Simulation summary

According to LAK on r2SCAN geometries, an O atom (bonded to 4 Zn at 1.94 to 2.06 Å) in amorphous Ga-Zn oxide (Ga:Zn = 1:5) (defect-free, quenched sample 6) (remark: such values missed their lab check; a learned potential made the glass) has a ¹⁷O quadrupolar coupling constant C_Q of 2.43 MHz.
At the hybrid DFT (HSE06) level, the Al_Zr–Hᵢ complex in ordered Hf₀.₅Zr₀.₅O₂ [Pc] (polar orthorhombic phase, Hf and Zr in alternate (001) planes, charge -1, spin 1/2, about C1 symmetry, nucleus: Zr with 7 O at 2.09 to 2.48 Å, with the most spin) (remark: not checked against measurements; this charge is never the stable one) shows a quadrupolar coupling constant of ⁹¹Zr of 21.1 MHz and a quadrupole asymmetry parameter of 0.51.
According to rev-vdW-DF2, an adlayer of NiCp on Al-terminated NiAl(100) (A = 1.49 nm²) (remark: not checked against measurements; a forced packing, past saturation) has a mean energy of formation per adsorbate from Ni(s), CH₄(g) and H₂(g) at 5.4 per nm² of 5.14 eV.
According to hybrid DFT (HSE06), an O vacancy with added 2 H near the interface of amorphous Al2O3 on ZnO(11-20) (ZnO side of interface 1, d = 0.5 Å) (remark: one site in one model; a metastable level; this method missed its lab check) has an ε(+1/0) − E_VBM, ZnO of 0.99 eV.